Calculated properties

Ni6In2C (space group Fm-3m), (111) surface, 4.3 Å film | DFT-PBEsol | specific surface energy 1.58 J m-2